Computed values

RuO4 adsorbed on the fluorinated m-HfO2(-111) surface with a surface F density of 18.3 nm⁻² (associative (non-dissociative) adsorption at 0.76 nm⁻²) was studied in r2SCAN+rVV10 (remark: the surface is metastable, as it has a lower form; a bond of the surface opens), where its adsorbate net charge from Bader analysis equals 0.05 e and its shift in the local vacuum level above the surface upon adsorption equals -0.44 eV.

An In atom (neighbours O at 2.11, 2.12, 2.14, 2.17 and 2.27 Å; nearest metal Ga at 3.04 Å; 2.3 Å from the defect) at an O vacancy (charge +1; the missing O was bonded to 1 In, 2 Ga and 1 Zn; nearest metals Ga at 1.8 Å, Ga at 2.3 Å, In at 2.3 Å, Zn at 2.8 Å and Ga at 3.4 Å) in amorphous multicomponent oxide with In, Ga and Zn cations in a mole ratio of 2:3:1 was studied in LAK on r2SCAN geometries (remark: a learned potential made the glass; this form is never the stable one in HSE06), where its local s spin magnetization inside the PAW sphere equals 0.020 electrons, its p-projected spin density integrated over the atomic PAW sphere equals 0.027 electrons and its d contribution to the atomic spin moment inside the PAW sphere equals 0.011 electrons.

the coincidence interface of NiAl(110) with two sheets of graphene (9:20 coincidence cell, 30° rotation, graphene strained 0.8% and -1.2%) was studied in RPBE+D4 (remark: the same calculation in r2SCAN missed its lab check; an idealized interface), where its work of adhesion equals 0.43 J m⁻².

The etch step *Cu + *H → CuH(g) (the Cu is an adatom, and takes H from the terrace) on Cu(111) with 1.1 H per nm² on its terrace (0.88 nm² cell) was studied in r2SCAN+rVV10 (remark: not checked against measurements), where its net reaction energy after product desorption equals 2.85 eV.

Within PBEsol on HSE06 geometries, Al substituting for Si (Al_Si) in alpha-quartz SiO2 (charge 0, spin 1/2, about C1 symmetry, nucleus: Si with 4 O at 1.60 to 1.62 Å, 3.56 Å from the atom with the most spin) (remark: HSE06, which gave the structure, may spread the hole too far) is found to have a Voronoi atomic spin population ρ of 0.000 electrons.

A Cl atom (in Cl3W; bonded to W) of reacted WCl5 (split into Cl3W (on Ru) and 2 × Cl (on Ru)) on pristine Ru(0001) (surface coverage 0.99 nm⁻²) was studied in r2SCAN+rVV10 (remark: other products may be lower), where its d_Cl-W equals 2.32 Å and its vertical offset Δz from the highest non-H atom of the pre-adsorption surface equals 3.9 Å.

the gas-phase reaction HfI4 + Si(OSiH3)3 → HfI3 + SiI(OSiH3)3 (second reactant: a molecular model of an E′ centre, which is a threefold Si with an unpaired electron; surface modeled: silica) was studied in PW6B95-D3(BJ)//ωB97X-D3(BJ) (remark: not checked against measurements; strong spin-orbit coupling is left out), where its enthalpy change of the reaction at 298 K equals 11.8 kJ mol⁻¹.

SiMe3(NHSiMe3) adsorbed on 4H-SiC(0001), with one H on each top Si atom (associative (non-dissociative) adsorption at 0.64 nm⁻²) was studied in HSE06-D3//r2SCAN+rVV10 (remark: not checked against measurements), where its electronic adsorption energy ΔE_ads, exothermic negative equals -0.58 eV.

wurtzite AlN doped with B (8.33% of all cation sites), with the dopants filling adjacent c-planes in sequence (Al44B4N48 cell at its equilibrium lattice parameters) was studied in DFT-HSE06 (remark: the same calculation in r2SCAN+rVV10 missed its lab check), where its thickness-extensional coupling factor squared, k_t² equals 6.8 %.

Within r2SCAN+rVV10//rev-vdW-DF2, the decomposition of adsorbed SiCl3N(C(CH3)(NCH3))(CH3) to adsorbed Me-amd and SiCl3 on Si-terminated IrSi(011) (lattice parameters b < a < c) (Me-amd: N,N'-dimethylacetamidinate) (remark: the same calculation in rev-vdW-DF2 missed its lab check; a lower, chelated state may have been missed; only an estimate, as no saddle converged) is found to have a transition-state energy relative to the adsorbed reactant of 0.79 eV.

Within DFT-r2SCAN, interstitial C in CaF2 in Fm-3m (remark: the guest may have taken a host atom's site) is found to have a shortest C–F bond length, q = +4 of 1.31 Å.

HfO2, antipolar o-phase (Pbca), W on 12.5% and compensating vacancies on 6.25% of cation sites (no applied stress, one SQS realization with cell contents Hf26W4O64) was studied in DFT (LDA) (remark: not checked against measurements), where its shortest lattice parameter of the pseudocubic cell equals 4.915 Å, its intermediate pseudocubic lattice parameter equals 4.996 Å and its max(apc, bpc, cpc) equals 5.155 Å.

An O vacancy holding one H (charge 0; as H on metal; the missing O was bonded to 2 In, 1 Ga and 1 Zn; nearest metals Ga at 2.1 Å, In at 2.2 Å, Zn at 2.3 Å, In at 2.3 Å and Zn at 3.3 Å) in InGaZnO4 (amorphous) was studied in DFT-r2SCAN (remark: not checked against measurements; a learned potential made the glass; the structure isn't a minimum in HSE06; it may ionize in a larger cell; this form is never the stable one in HSE06), where its standard deviation σ of the entire In, Ga and H hyperfine pattern in ESR equals 674.8 mT, its residual In, Ga and H hyperfine-induced ESR width without the dominant nucleus (SD of the full spectrum about its centre) equals 16.4 mT and its spin participation ratio (as a fraction of a cell of about 170 atoms) equals 0.034.

isolated Cs atom on a suspended pristine 1T-HfSe2 monolayer was studied in RPBE on r2SCAN+rVV10 geometries (remark: the same calculation in r2SCAN+rVV10 missed its lab check; may not be converged), where its transition-state energy for penetration relative to the free atom equals 4.77 eV.

TiO2:Al (rutile, 2 Al_Ti + 1 V_O in 16 f.u.) (lowest arrangement found, stress-free, space group Fmm2) was studied in r2SCAN+rVV10 (remark: not checked against measurements), where its calculated energy gap equals 2.3 eV.

N substituting for O next to Ge substituting for In (N_O–Ge_In) in bixbyite In2O3 in Ia-3 (charge 0, on the In site with 6 O at 2.18 Å, atom: Ge with 1 N at 1.92 Å and 5 O at 1.98 to 2.01 Å, part of the defect) was studied in HSE06 ΔSCF on r2SCAN geometries (remark: such values missed their lab check), where its Ge 2p core-level binding energy shift relative to substitutional Ge on the In site in charge state +1 equals -0.72 eV.

an isolated pair of neutral Rh and W atoms (lowest electronic state found, classical scattering by the repulsive part of the potential, by centre-of-mass energy) was studied in scalar-relativistic ωB97M-V (remark: not checked against measurements), where its momentum transfer cross-section σmt at a collision energy of 100 eV equals 4.75 Å², its momentum transfer cross-section σmt at a collision energy of 300 eV equals 3.25 Å², its momentum transfer cross-section σmt at a collision energy of 1000 eV equals 1.95 Å² and its momentum transfer cross-section σmt at a collision energy of 3000 eV equals 1.11 Å².

MoF6 adsorbed on OH- and NH-terminated β-Si3N4(0001) (6.0 OH/nm², 6.0 NH/nm²) (lateral cell area: 1.50 nm²) was studied in optB88-vdW//r2SCAN+rVV10 (remark: not checked against measurements; includes a surface proton's move; the slab has a lower form), where its E_ads of the molecule (negative = bound) equals -0.68 eV.

the gas-phase dissociation SnH3⁺ → SnH2⁺ (as loosely held pieces) + H was studied in ωB97M-V//ωB97X-D3(BJ) (remark: not checked against measurements), where its dissociation energy D_0 equals 2.19 eV.

Within transition-state theory on ωB97M-V//r2SCAN+rVV10, the reaction [C4H9O3P]H* + HfCl4 → [C4H9O3P]HfCl3* + HCl at a full inhibitor layer of butylphosphonic acid (bound by BuPO3H2 + H* → PC4H10O3* + H2; 5.1 per nm²), less one molecule per cell, on Si(100)-(2×1) with H-Si-Si-H surface dimers (one H per dimer atom) (1.18 nm² supercell, gas pressure 10 Pa) (remark: not checked against measurements; from a constrained structure, not a true saddle; the products lie above the transition state; with estimated vibrations) is found to have an Arrhenius Ea of the reaction from the adsorbed state at 250 °C of 1.20 eV, a log10 of the rate constant from the adsorbed state in s⁻¹ at 250 °C of 1.6 and a decadic logarithm of the reaction probability per incident molecule at 250 °C of -3.0.

Within optB88-vdW//rev-vdW-DF2, the surface reaction CH3C(CH)NH2_ads → CH3C(C)NH2_ads + H_ads on single-crystal Co(0001) (remark: the same calculation in rev-vdW-DF2 missed its lab check) is found to have a transition-state energy relative to the adsorbed reactant of 0.49 eV.

Within ωB97M-V//ωB97X-D3(BJ), the gas-phase dissociation AsHMe → AsMe + H (remark: not checked against measurements) is found to have a bond dissociation energy (BDE) at 0 K of 2.89 eV.

Within CCSD(T) with measured sublimation enthalpies and rev-vdW-DF2's formation energy of the solid, the reaction 3 MoF6(g) + 7 SiH3CH3(g) → Mo3Si(s) + 6 SiF3CH3(g) + 10 H2(g) + CH4(g) is found to have an enthalpy of reaction at 298 K of -30.88 eV.

Within harmonic transition-state theory on rev-vdW-DF2, the reaction CoI* → Co* + I* on Co/Si-terminated CoSi(100) (remark: this method missed its lab check on barriers) is found to have a base-10 logarithm of the forward reaction rate constant in s⁻¹ at 200 °C of 3.7, a base-10 logarithm of the forward reaction rate constant in s⁻¹ at 300 °C of 5.2, a base-10 logarithm of the forward reaction rate constant in s⁻¹ at 400 °C of 6.3 and a log10 of the reverse rate constant in s⁻¹ at 300 °C, per site at unit coverages of 11.7.

One Kr atom in organosilicate glass (SiCOH) with CH3/Si = 1/3 (Si30C10O55H30 model) (saddle point at a single cell's diffusion bottleneck, whose center is 1.52 Å from the closest atom of the guest-free glass, closest contact d(Kr–H) = 2.78 Å) was studied in r2SCAN+rVV10 (remark: the glass is a bond-switching model), where its harmonic vibrational frequency of the guest's highest mode with the glass atoms frozen equals 100 cm-1 and its 2nd highest harmonic frequency from the guest-only partial Hessian equals 40 cm-1.

interstitial H in non-crystalline Ga-Zn oxide of metal ratio Ga:Zn = 1:5 (150-atom supercell, sample 2) was studied in HISS (remark: a learned potential made the glass; the activation energy is too high, to judge by measurements), where its effective long-range hopping barrier with the deepest site as energy zero, charge +1 equals 1.46 eV.

Within DFT-r2SCAN, Sr interstitial in carbon-doped oxide (SiCOH) with CH3:Si = 2:3 (charge state +2, averaged over cells) (remark: not checked against measurements; the glass is a bond-switching model) is found to have an Em (10 Å, from lowest-energy site) of 1.67 eV.

Within harmonic transition-state theory on RPBE//rev-vdW-DF2, the reaction Mo(CH2CHCH2)Cp(CO)2* + H* → MoCp(CO)2* + CH3CHCH2* on Mo(110) precovered with 11.4 H per nm² (simulation cell of 1.75 nm² in the surface plane) (remark: an adsorbed state may be short-lived; the path may rise further; only an estimate, as no saddle converged; may be too fast, as any rise to the separated fragments isn't counted) is found to have a log10 of the forward rate constant in s⁻¹ at 200 °C, per site at unit coverages of -9.7, a log10 of the forward rate constant in s⁻¹ at 300 °C, per site at unit coverages of -5.4 and a log10 of the forward rate constant in s⁻¹ at 400 °C, per site at unit coverages of -2.4.

Within HSE06 on r2SCAN+rVV10 geometries, wurtzite Al0.75Sc0.25N with 8.33% B on the cation sublattice ((0001) layer under equibiaxial strain of +1%, one Al32Sc12B4N48 special quasi-random cell, domain-wall-free polarity inversion through the h-BN-like layered structure) (remark: not checked against measurements) is found to have a ΔEsw (switching barrier) of 173.0 meV per formula unit.

Within harmonic transition-state theory on optB88-vdW//rev-vdW-DF2, the reaction Al(C2H5)2(EtCp)* → Al(C2H5)(EtCp)* + C2H5* on Al/Ni-terminated NiAl(110) (remark: the same calculation in rev-vdW-DF2 missed its lab check on barriers; the path may not begin at the reactant's pose) is found to have a log10 of the reverse rate constant in s⁻¹ at 300 °C, per site at unit coverages of 10.1 and a log10 of the fraction of gas-phase collisions with the surface that lead to reaction at 300 °C of 0.0.

gaseous RuHF3⁻ (anion of: trifluorohydridoruthenium) was studied in ωB97M-V//ωB97X-D3(BJ), where its spin multiplicity of the ground state equals 4.

Within LC-ωPBE-D3(BJ)/SMD//B3LYP-D4 with no outer waters, the substitution step from [Hf(OH)4(H2O)2] + C2H5NO2 to [Hf(C2H5NO2)(OH)4(H2O)] + H2O in water (ligand, in any protonation state: glycinate) (remark: not checked against measurements, and ωB97M-V/SMD's mean absolute error on binding constants is 8.1 log units) is found to have a decadic logarithm of Keq at 25 °C of 4.3.